When the reaction AlH2* → AlH* + H* on Al-terminated Al3Ta(110) is calculated with RPBE//rev-vdW-DF2 (remark: the saddle has no imaginary mode on a rigid slab; the top lies below the separated reactants or products), the Ea from the adsorbed reactant is 0.45 eV.
When H_O (one H on an O site) in amorphous In-Ga-Zn oxide with In:Ga:Zn = 5:1:6 (charge +1, with H bonded to Zn at 1.81 Å, In at 1.93 Å, and 2.76 Å from the nearest O) is calculated with DFT-r2SCAN (remark: a learned potential made the glass; this method's wavenumbers just missed their lab check), the highest H vibrational frequency in the harmonic approximation is 1356 cm^-1 and the q_Bader(H) is -0.46 e.